{"compound": "ordered Sn0.5Si0.5O2", "space_group": "#3", "method": "DFT (PBE)", "volume per atom [A^3/atom]": 15.9}